Computed values

Formula	Space group	Case	Theory	Remark	Result
α-Sn	Fd-3m	holes	r2SCAN + SOC	The undoped crystal's own electrons and holes change the coefficient by 10 μV/K or more up to 10¹⁹ per cm³ at 300 K, up to 10²⁰ at 600 K and up to 10²⁰ at 900 K, and the second set's often at heavier doping and lower temperature too. Those values, of which some even have their sign reversed, hang on the overlap, and on giving electrons and holes the same relaxation time. r2SCAN can close a real gap. HSE06 gives these bands no gap	peak relaxation-time-normalized power factor at 300 K 4.5 ×10¹⁰ W/(m K² s); peak relaxation-time-normalized power factor at 600 K 17 ×10¹⁰ W/(m K² s); peak relaxation-time-normalized power factor at 900 K 35 ×10¹⁰ W/(m K² s)
barium strontium zinc arsenide BaSrZnAs₂	#36	-	HSE06 + SOC	-	Seebeck coefficient α at 600 K without doping -279 μV/K; Seebeck coefficient α at 900 K without doping -200 μV/K